According to r2SCAN+rVV10, wurtzite AlN with Ca on 8.33% of the cation sites and Hf on 8.33% of the cation sites ((0001) film at -1% biaxial strain, one quasi-random Al40Ca4Hf4N48 cell, lowest unconstrained path found for polarization reversal in 48 formula units) (remark: not checked against measurements) has an energy barrier for polarization reversal of 75.6 meV per formula unit.
According to r2SCAN on HSE06 geometries, the Te(O) defect in alpha-quartz silicon dioxide (charge +1, spin 1/2, about C1 symmetry, nucleus: O with 2 Si at 1.62 to 1.63 Å, 3.12 Å from the atom with the most spin) (remark: in a test radical the isotropic part was over 25% off the all-electron value) has a ¹⁷O Fermi contact term of -26.1 MHz and an axial component of the ¹⁷O hyperfine tensor, (A∥ − A_iso)/2 of -5.91 MHz.
At the binary-encounter-Bethe (BEB) theory on G0W0 levels//ωB97X-D3(BJ) level, gaseous CoEt(CO)4 (name: tetracarbonyl(ethyl)cobalt) (remark: not checked against measurements) shows a maximum total electron-impact ionization cross section of 21.6 Å² and an electron impact energy at maximum σ_ion of 94 eV.
At the HSE06 on r2SCAN geometries level, a Ga atom (bonded to 4 O; 3.74 Å from the defect) at an O vacancy (charge 0; the missing O was bonded to 3 In and 1 Zn; nearest metals In at 1.9 Å, Zn at 1.9 Å, In at 2.1 Å, In at 3.2 Å and Zn at 3.5 Å) in amorphous mixed oxide of indium, gallium and zinc in the atomic proportions 3:2:1 (remark: such values missed their lab check; a learned potential made the glass; it may ionize in a larger cell) shows a ⁷¹Ga QCC (C_Q) of 16.5 MHz.
At the r2SCAN meta-GGA level, GaAlAs2 (P-4m2) with C on 6.25% of the Al sites (6.8×10²⁰ cm⁻³) (ordered alloy, periodic array of neutral dopants, at the undoped r2SCAN lattice, no spin-orbit coupling) (remark: not checked against measurements) shows a computed doping-induced band gap change between the host-like band edges of -0.060 eV.
At the LAK with a full core hole on r2SCAN geometries level, an O atom (neighbours In at 2.13 Å (which has 5 O), In at 2.14 Å (6 O), In at 2.26 Å (5 O)) in amorphous In₂O₃ (a-In₂O₃) (pristine, quenched model 5, 1 eV broadening, energies calibrated against the measured ZnO peak) (remark: such values missed their lab check; a learned potential made the glass) shows a rising-edge energy at 0.25 Mb in the O K-edge absorption spectrum of 530.89 eV, a centroid energy of the O K-edge absorption spectrum between 528 and 548 eV of 538.20 eV, a 1st peak energy in O K-XANES (of 3 peaks) of 532.9 eV, a position of the 2nd of 3 oxygen K-edge absorption peaks of 538.5 eV and an oxygen K-edge NEXAFS peak position (3rd peak out of 3) of 545.7 eV.
At the r2SCAN on r2SCAN+rVV10 geometries level, intact adsorbed HCHO on Al₂O₃(0001) (α phase, clean surface) (adsorbed at an areal density of 0.73/nm²) shows an adsorbate-induced VL shift vs. the surface before adsorption of 0.37 eV.
At the r2SCAN on r2SCAN+rVV10 geometries level, intact adsorbed Cl2 on (0001)-oriented β-Si₃N₄ with surface concentrations of 6.0 × 10¹⁴ NH₂/cm² and 6.0 × 10¹⁴ NH/cm² (adsorbed at an areal density of 0.67/nm²) shows an adsorbate-induced VL shift vs. the surface before adsorption of 0.76 eV.
According to PBEsol on HSE06 geometries, Zr on Al's site next to Zr on Al's site in wurtzite AlN (P63mc) (charge +1, spin 1/2, about Cs symmetry, nucleus: Al with 4 N at 1.88 to 1.89 Å, 5.33 Å from the atom with the most spin) (remark: the isotropic part lacks core polarization) has an a_iso(²⁷Al) of 13.3 MHz and an axial part b of the aluminum-27 hyperfine interaction (A∥ = A_iso + 2b) of 0.56 MHz.
According to dielectric-dependent r2SCAN hybrid on r2SCAN geometries, W substituting for Si at an a-type threading edge dislocation (TED) in SiC (silicon carbide) (P6₃mc) (4H crystal, dislocation running along [0001], b = 1/3⟨11-20⟩, plane of glide (1-100), energetically preferred core of those found, line coverage of one defect per 10.1 Å) (remark: the same calculation in r2SCAN missed its lab check in Si; may not be converged with the cell's size; a better reconstructed core would probably bind less) has a dislocation binding energy with the Fermi level at the middle of the band gap, positive if attractive, defect charge +1 in the bulk and 0 at the dislocation core of 3.93 eV.
According to RPBE//rev-vdW-DF2, the formation of AlCl₂* and Cl* from AlCl₃* on the Al/Sc-terminated Al₃Sc(111) slab with Br preadsorbed at an areal density of 7.7 nm⁻² (slab area 1.16 × 10⁻¹⁴ cm² per cell) (remark: the saddle has no imaginary mode on a rigid slab; it binds differently on the clean surface) has a TS energy shift, covered minus clean surface, gas-referenced of 3.13 eV.
At the transition-state theory on PBEsol with r2SCAN+rVV10's prefactor level, a single Ga adatom on bare InP(110) (remark: the same calculation in r2SCAN+rVV10 missed its lab check on barriers) shows a jump rate per path along the easiest diffusion direction at 25 °C of 4.7e+06 s⁻¹, a jump rate per path along the easiest diffusion direction at 100 °C of 6.3e+07 s⁻¹, a jump rate per path along the easiest diffusion direction at 250 °C of 1.2e+09 s⁻¹ and a jump rate per path along the easiest diffusion direction at 400 °C of 6.3e+09 s⁻¹.
According to DFT-LDA, rutile-type TiO₂ with 1 In and 1 Ta substituted on the Ti sublattice per 16-formula-unit cell (most stable of the configurations tested, unstressed, monoclinic Cm, axes as in ideal rutile with a ≤ b) (remark: the same calculation in PBEsol on the r2SCAN+rVV10 structure missed its lab check; the rutile cell can't hold a distortion that may lower it) has an ε_∞ along a of 7.03, a high-frequency relative permittivity ε_∞ in the b direction of 7.03 and an ε_∞ (E ∥ c) of 8.32.
According to DFT (PBEsol), Be-Hf co-doped wurtzite GaN with 16.7% Be and 16.7% Hf on the cation sites (zero pressure, one Ga₃₂Be₈Hf₈N₄₈ SQS, single-domain state) (remark: not checked against measurements) has a piezoelectric tensor component e33 of 1.96 C/m², a piezoelectric tensor component e31 of -0.55 C/m², a piezoelectric tensor component e15 of -0.21 C/m² and a clamped-film piezoelectric coefficient e31,f of -1.42 C/m².
At the r2SCAN-D4/SMD//B3LYP-D4 level, the aqueous cleavage of the W-O bond of WO2(OH)-OWO2OH (a cluster model of WO3) by water (1 further explicit water, in pure water, hydrolysis) (remark: this method missed its lab check; includes the metal's uptake of water; the metal may hold too few waters; forms with a further bridge, which can be much lower, were left out) shows a Gibbs free energy of the reactant complex relative to the separated reactants at 25 °C of -24.7 kJ mol⁻¹, a free energy change from the separate reactants to the W-O bond-breaking transition state at 25 °C of 8.0 kJ mol⁻¹ and a ΔG of the product complex vs. separated reactants (25 °C) of -0.1 kJ mol⁻¹.
At the PBEsol on HSE06 geometries level, Ca on Y's site next to Hf on Y's site in cubic Y2O3 (Ia-3) (charge -1, spin 1/2, on the Y site with 6 O at a mean 2.28 Å and the Y site with 6 O at a mean 2.28 Å, about C1 symmetry, nucleus: Y with 6 O at 2.24 to 2.39 Å, 3.8 Å from the atom with the most spin) shows an atomic spin population (Voronoi partitioning) of 0.117 electrons.
At the r2SCAN molecular dynamics level, one impact of a neutral 15 eV Ar atom on free-standing single-layer hexagonal BN (normal incidence, on a line 0.71 Å from B and 0.73 Å from N, both at the top, slab at 0 K, depth measured down from the highest host atom, negative above it) (remark: one trajectory, not a mean) shows a projectile kinetic energy at 95.3 fs of 1.13 eV and a projectile kinetic energy at 122.4 fs of 1.23 eV.
At the r2SCAN meta-GGA level, Ni on Hf's site in HfC (Fm-3m) (rich limits set by the pure elements or spontaneous vacancies, ignoring other compounds) (remark: not checked against measurements) shows a solution energy of Ni under Hf-rich conditions, relative to bulk Ni of 5.28 eV and a solution energy of Ni under C-rich conditions, relative to bulk Ni of 3.83 eV.
At the HSE06 ΔSCF on r2SCAN geometries level, an O atom (of a hydroxyl; neighbours Zn at 2.08 Å (which has 4 O), In at 2.25 Å (5 O), In at 2.39 Å (6 O); H at 1.002 Å; 1.0 Å from the defect) at interstitial H (charge -1; as a hydroxyl; nearest metals In at 2.6 Å, Zn at 2.6 Å, In at 2.6 Å, In at 2.9 Å and Zn at 2.9 Å) in a-InZnO (In:Zn = 1:1) (remark: a learned potential made the glass; metals trap two of the electrons, and in HSE06 such forms are almost never as stable as charge +1; includes a lasting rearrangement of the glass; without the cell's charged background, about 0.2 eV higher per unit of positive charge) shows an O 1s BE shift vs. mean O BE of the defect-free film of 1.12 eV.
According to HSE06 hybrid DFT, a normal As-As bond close to the interface between Al₂O₃ and the As-terminated In₀.₅Ga₀.₅As(001) surface (1.2 Å into the In0.5Ga0.5As from interface 1, the upper As-terminated (001) face of In0.5Ga0.5As against Al2O3, at a site bonded to 1 As + 1 Ga + 1 In) (remark: one site in one model) has a shortest distance across the site, As-As (charge state 0) of 2.52 Å.
According to HSE06 hybrid DFT, the Bi(S) defect in galena (lead sulphide) (Fm-3m) has a Bi–S nearest-neighbour bond length for charge +3 of 2.56 Å, a Bi off-site displacement, q = +3 of 1.89 Å, a Bi–Pb nearest-neighbour bond length for charge -1 of 3.05 Å and a Bi off-site displacement, q = -1 of 0.01 Å.
At the ωB97M-V/C-PCM//B3LYP-D4 level, NH₃-mediated hydrolytic cleavage of the Si–H bond of Si(OH)₃-H in water (with 3 extra explicit water molecules and 1 M etchant, via an associative route) (remark: this method missed its lab check) shows a Gibbs free energy of the reactant complex relative to the separated reactants at 25 °C of 24.5 kJ mol⁻¹, a relative Gibbs energy of TS1 (Si-O bond forming and H transfer, 25 °C, separated reactants taken as zero) of 59.7 kJ mol⁻¹, a free energy of intermediate 1 (adduct) at 25 °C with respect to the separated reactants of 44.4 kJ mol⁻¹, a G_rel(TS2) at 25 °C (Si–H bond rupture, isolated reactants = 0) of 81.7 kJ mol⁻¹, a second-intermediate free energy referenced to the free reactants (bond broken, entering group bonded to the centre, 25 °C) of 44.8 kJ mol⁻¹ and a relative Gibbs energy of the third transition state (hydrogen transfer, 25 °C, separated reactants = 0) of 50.4 kJ mol⁻¹.
According to r2SCAN+rVV10//rev-vdW-DF2, the reaction Ni(acac)* → Ni* + acac* on Al-terminated NiAl(100) (acac: acetylacetonate) (remark: this method puts whole depositions too far uphill) has a ΔE_rxn (species adsorbed separately) of -0.22 eV.
At the PBEsol on rescaled r2SCAN geometries level, a self-supporting film (orientation (111), thickness 1.24 nm) of TiSi₂ (titanium disilicide) (Fddd) (axes labelled so that a is shortest and c longest, 20-layer slab, both surfaces Si-terminated, cut plane 0.28 Å above the next Si layer, 4.4 H atoms/nm² in an ordered overlayer on the upper surface, T = 300 K, transport along [10-1]) (remark: not checked against measurements; for the clean film: partly reconstructed from the ideal cut) shows a fraction of the adsorbate-free film's ballistic conductance along the same lattice direction of 0.895.